SnGe3O8 [#5], Ga_Ge defect (site 2 of 2), 1/6 substitution by PBEsol → theoretical maximum bandgap in the neighbourhood of the Fermi energy 2.632 eV, theoretical gap between the highest occupied and lowest unoccupied levels 0.000 eV
Ag3PSe4(100) [#31], 3.9 Å slab by r2SCAN → ionization potential (IP) 5.53 eV
Mg2La3In4 [C2/m] by PET-MAD-S 1.6 (machine-learned potential) → lowest zone-centre optic mode frequency (negative when imaginary) 33.96 cm^-1
Ga2Ni2ScLa(11-20) [#164], 8.5 Å slab by r2SCAN → work function φ 3.67 eV
InS [R-3m], sheet, 2 layers by HSE06+D3 → electron effective mass m* 0.22 mₑ
stannite Cu2CdSnSe4 [I-42m], Be substituting for Cu, 1 in 10 by PBEsol → energy of substitution -0.31 eV
TlScTe2 [#166], Br_Te defect, 1/14 substitution by HSE06 (remark: doubtful: it includes the strain energy of another functional's geometry) → energy of substitution 0.28 eV
Al3Sc4N7 [#8], S_N defect (site 4 of 7), 1/21 substitution by PBEsol → theoretical maximum bandgap in the neighbourhood of the Fermi energy 0.520 eV, theoretical gap between the highest occupied and lowest unoccupied levels 0.000 eV
Sn5Pd2Mg4 [#10], Cd_Sn defect (site 2 of 3), 1/15 substitution by HSE06 → density of states N(E) averaged over approximately EF ± 0.4 eV 0.287 states/eV per atom
TlK2RbCl4 [#10], S_Cl defect (next to 3 K, 1 Rb and 2 Tl), 1/16 substitution by HSE06 → cell length a 7.912 Å, length of lattice vector b 4.556 Å, lattice constant c 7.937 Å, mean distance between the dopant and its 6 nearest neighbours 3.225 Å, relative change in volume per atom -0.200 %
AlCa3Na3Sb4 [#186], neutral H_i defect, 44-atom simulation cell by HSE06 → theoretical maximum bandgap in the neighbourhood of the Fermi energy 0.986 eV, theoretical gap between the highest occupied and lowest unoccupied levels 0.000 eV
Al4CuMo [#139] by r²SCAN+D3(BJ) → density of states N(E) averaged over approximately EF ± 0.4 eV 0.162 states/eV per atom